Simulation summary

We ran r²SCAN on Ga₅N₃SeS₂ (Pmm2) and found that its alloy formation enthalpy from the Pmm2 parent compounds Ga₅N₃Se₃ and Ga₅N₃S₃ is -10.97 meV per atom.